DFT results

Within r²SCAN+U+rVV10, rhombohedral Ni2O(OH)2 (space group R-3m, rhombohedral) is found to have a largest atomic moment of 1.68 μB, a magnetisation of 0.00 T and a lead of parallel spins over the best other order of -54 meV per magnetic atom.